Calculated properties

According to HSE12s, Mg2Al2Se5 (space group P-3m1) has a calculated minimum direct energy gap of 2.265 eV.

According to HSE06, the (1 0 0) face of ZrRhAg2 (space group No. 139) (7.6 Å film) has a calculated E_gap of 0.0 eV.

At the HSE06+D3 level, FeTa2S6 (space group No. 8) shows a compression modulus of 44 GPa.

According to BEEF-vdW, the point defect Ge_W in D019 WCo3 (1 in 6) has a density of states within about 0.4 eV of the Fermi energy of 0.945 states/eV per atom, a spin polarisation in the vicinity of the Fermi level of -9.56 % and a maximum atom-resolved spin moment of 0.424 μB.

At the HSE06 level, the (11-20) face of Mg2NiO3 (space group No. 164) (7.5 Å film) shows a CBM depth below vacuum of 2.5 eV.

At the GGA-PBEsol level, LiLaRhSi2 (space group No. 22) (remark: doubtful: it relaxed to a cell whose proportions differ from the given one's by over 8%) shows an elastic Debye temperature θ_D of 387.1 K.

At the r²SCAN level, the point defect P_C in Cr4GeC2As (space group No. 187) (1 in 8) shows a density of states within about 0.4 eV of the Fermi energy of 0.541 states/eV per atom, a spin polarisation in the vicinity of the Fermi level of 27.11 % and a maximum atom-resolved spin moment of 2.487 μB.

According to MS1, the point defect V_Ru× (site 1 of 2) in Y5Ru2Au (space group No. 69) (32-atom cell) has a density of states within about 0.4 eV of the Fermi energy of 0.824 states/eV per atom.

According to optB86b-vdW, Zr substituting for Ca in CaAg2 (space group Imma) (1 in 8) (remark: doubtful: it includes the strain energy of another functional's geometry) has a ΔE_sub of 1.7 eV.

According to GGA-PBEsol, RhInBi (space group No. 216) has a lowest zone-center optical phonon frequency (negative if imaginary) of 117.1 cm⁻¹.

At the HSE06 level, the (1 0 1) face of Ca4AuZn (space group No. 123) (10.5 Å film) shows a density of states within about 0.2 eV of the Fermi energy of 0.792 states/eV per atom.

According to DD-r2SCANH, a neutral Br vacancy (site 1 of 3) in Li3Tl2Br5 (space group C2/m) (30-atom cell) has a calculated maximum gap around the Fermi energy of 2.977 eV, a calculated HOMO-LUMO energy gap ΔE_HL of 1.323 eV, a total magnetic moment per cell of 1 μB and a maximum atom-resolved spin moment of 0.036 μB.

According to HSE06, LiB6C (space group No. 38) has a calculated E_gap of 2.3 eV.

According to HSE06, VTiTaO6 (space group No. 102) (remark: doubtful) has a calculated maximum gap around the Fermi energy of 2.504 eV.

At the r²SCAN level, the point defect V_Au× (4-fold site) in SrAu6Ga4 (space group No. 187) (33-atom cell) shows a mean outward NN displacement Δr around the defect of -0.490 Å and a greatest distance moved by any host atom of 0.899 Å.

At the HSE06 level, the (11-20) face of CsLiTlBi (space group No. 160) (9.8 Å film) shows an ionization potential of 3.3 eV.

At the r²SCAN level, the point defect P_S (next to 3 Pt) in a sheet of VPt3S2Se6 (1 in 6) shows a ΔE_sub of 1.0 eV.

According to WC, Mg2Rh (space group No. 139) has a density of states within about 0.2 eV of the Fermi energy of 0.328 states/eV per atom and a ⟨v_F⟩ of 7.231 10⁵ m/s.

According to HSE03, the (1 0 0) face of Ta6Nb (space group No. 12) (10.3 Å film) has a vacuum work function of 4.1 eV.

At the HSE06 level, WCrFeAl (space group No. 216) shows a calculated E_gap of 0.0 eV.

At the HSE06 level, a neutral Cu-on-Pd antisite in PdCu2In (space group P4/mmm) (32-atom cell, from the pure elements) (remark: doubtful: it includes the strain energy of another functional's geometry) shows a ΔE_f of 1.2 eV.

At the PET-OMat-S (machine-learned potential) level, MgLaCd (space group Cmcm) (remark: doubtful: the cell and its end members may not have kept one structure) shows an excess enthalpy over a mechanical mixture of I4/mmm MgLa2 and I4/mmm MgCd2 of -162.4 meV per atom.

At the HSE06 level, the (1 0 1) face of bct Sn (space group No. 139) (12.8 Å film) (remark: doubtful: it includes the strain energy of another functional's geometry) shows a surface energy γ of 0.3 J/m^2. Experiment gives Sn (I41/amd) a mean surface energy of 0.68 J/m² (polycrystal).

At the GGA-PBEsol level, Ge2PN3 (space group No. 4) shows a calculated E_gap of 0.7 eV.